Simulation summary

CHN (space group I4mm); DSH; theoretical band gap Eg 11.13 eV
Rb2LaBiTe4 (space group P2/m), pressure: 1 GPa; HSE06 hybrid DFT; theoretical band gap Eg 2.12 eV
AlB4P5 (space group Imm2); MACE-MPA-0 (machine-learned potential); Voigt–Reuss–Hill shear modulus 61.24 GPa; VRH Young's modulus 154.3 GPa; ν_VRH 0.260; estimated Vickers hardness (empirical correlation) 9.247 GPa; polycrystalline longitudinal sound velocity 8.090 km s⁻¹; speed of sound (shear waves, polycrystal) 4.609 km s⁻¹
Nb3W3Mo2 (space group Cmm2), ε_[100] = +3%, uniaxial; r2SCAN meta-GGA; longest Nb–neighbour distance in the first coordination sphere 3.307 Å; mean transverse normal strain -0.827 %
silver(I) fluoride (AgF), nanosheet, biaxially strained in plane by +2%; DFT-LDA; ΔE vs. the undeformed cell 1.311 meV atom⁻¹; average in-plane stress σ2D (+ tensile, − compressive) 0.786 N/m
TaPd9Ga2 (space group I4/mmm), I4/mmm order with 56% unlike pairs; r2SCAN meta-GGA; ρ_calc 11.91 g/cc; mean NN distance 2.721 Å; a 5.534 Å; unit cell dimension c 23.28 Å
Ca2Ti2SnO8 (space group C2/m), ε_[001] = +1.5%, uniaxial; HSE06+BSE; Eb (lowest direct exciton) 1.076 eV; spectral position of the lowest-energy bright exciton 3.848 eV; index of refraction n at a wavelength of 589 nm accounting for electron-hole attraction 2.145
RbLiZnS2 (space group I-4m2); PET-MAD-S 1.6 (machine-learned potential); E_f -1.36 eV/atom
Pd4Mg3Al (space group Im-3m); HSE06 hybrid DFT; theoretical band gap Eg 0.00 eV
Au6Mn5 (space group Immm), pressure: 4 GPa; GGA-PBEsol; magnetization M 0.37 Bohr magnetons per atom
InAl2Ga2P3As2 (space group Cm); SevenNet-l3i5 (machine-learned potential); E_f -0.43 eV/atom
chalcopyrite ZnSnP2 (space group I-42d); PBE0; theoretical direct gap Eg,dir 2.324 eV; vs measured: band gap 1.66 eV (298 K, direct)
VMnFeGa (space group P-43m); SevenNet-0 (machine-learned potential); volume 11.9 Å³ per atom
TaW3S5Te3 (space group Pm); r2SCAN+D3(BJ); a 5.746 Å; lattice parameter b 3.303 Å; unit cell dimension c 13.30 Å; ρ_calc 8.397 g/cc; mean NN distance 2.493 Å; interaxial angle β in the conventional cell 92.64 degrees
Zn3Hg3S5Se (space group P1); GGA-PBEsol; harmonic mean of the directional hole effective masses 0.184 m0
Ta5Nb5Mn2 (space group Pmm2), Pmm2 order with 41% unlike pairs; GGA-PBEsol; E_f -0.02 eV/atom
SrLaPt2P2 (space group P-3m1), +2% (0001) biaxial strain; MS-PBEl; volume 22.2 Å³ per atom
Ag2CdSiS3Te (space group Cm), +0.8% biaxial strain in the (001) plane; PET-MAD-S 1.6 (machine-learned potential); volume 24.2 Å³ per atom
Sn3S3Se2Te (space group P3m1); MS1; average DOS within approximately ±0.2 eV of the Fermi level 0.140 states/eV per atom
C6H18AlCl3N2 (space group Pnma), ε_[100] = +1%, uniaxial; HSE06+D3; electron band mass 1.14 m0
Mg3Zn3S5Se (space group P1), ε_[100] = +1.2%, uniaxial; HSE06 hybrid DFT; a 6.938 Å; lattice parameter b 6.867 Å; unit cell dimension c 7.527 Å; ρ_calc 3.213 g/cc; mean NN distance 2.388 Å; minimum first-shell distance around Mg 2.432 Å
Cs2HAuBr6 (space group I4/mmm), lattice parameters set to Cs2HAuI6 values; GGA-PBEsol (remark: doubtful); harmonic mean of the directional hole effective masses 2.131 m0
Hg2Be3Se3Te2 (space group Cm), ε_[010] = -1%, uniaxial; r2SCAN meta-GGA; harmonic mean of the directional hole effective masses 0.387 m0; ΔE vs. the undeformed cell 0.563 meV atom⁻¹; uniaxial normal stress (compression negative) -0.747 GPa
ZnAg2Mn2O6 (space group R-3); HSE06 hybrid DFT; magnetization M 0.55 Bohr magnetons per atom
Ta5NbSi4 (space group P4/m); GGA-PBEsol; E_f -0.62 eV/atom
Ti2NbCo8Al (space group Fmmm), +1% biaxial strain in the (001) plane; HSE06 hybrid DFT; average DOS within approximately ±0.4 eV of the Fermi level 0.411 states/eV per atom
Hf7Mn2 (space group C2/m); PET-OMat-S (machine-learned potential); bulk modulus K 117 GPa
AgAlSnO4 (space group I-4); GGA-PBEsol; E_f -1.63 eV/atom
NbCu6Al5 (space group Cmmm); GGA-PBEsol (remark: doubtful: it relaxed to a cell whose proportions differ from the given one's by over 8%; without LO-TO splitting); highest Γ-point phonon frequency 374 cm^-1
PdCo3SiGe3 (space group Cm); r2SCAN meta-GGA; volume 13.5 Å³ per atom
lead tetrafluoride (PbF4) (space group C2/c); r2SCAN+D3(BJ); theoretical direct gap Eg,dir 1.431 eV
Ag2SnSe3 (space group Cmc21), -4.5% (001) biaxial strain; r2SCAN meta-GGA; volume 26.6 Å³ per atom